Computed values

At the PBEsol on HSE06 geometries level, an O vacancy (charge 0; 1.3 Å into the amorphous SiO2 from the interface at the N face (000-1) of GaN; nearest its centre are Si at 1.3 Å, Si at 1.5 Å and O at 2.2 Å) in a stack of SiO2 on the polar faces of GaN (remark: atoms' shifts narrowly missed their lab check; one small model of the interface) shows a defect-induced initial-state N 1s core-level shift for one atom 2.6 Å from the defect center of -0.04 eV, a defect-induced initial-state O 1s core-level shift for one atom 2.7 Å from the defect center of -0.12 eV, a defect-induced initial-state Si 2p core-level shift for one atom 2.8 Å from the defect center of -0.03 eV, a defect-induced chemical shift of the nitrogen 1s binding energy (initial state, one atom, lower-valued of 2 environments at 2.8 Å from the defect centre) of -0.15 eV, an initial-state contribution to the defect-induced N 1s binding-energy shift ΔE_B of an individual atom 2.8 Å from the defect center (algebraically higher of 2 distinct shifts at that distance) of 0.11 eV and an average initial-state Ga 2p BE shift due to the defect for 2 atoms 3.2 Å from its center of -0.06 eV.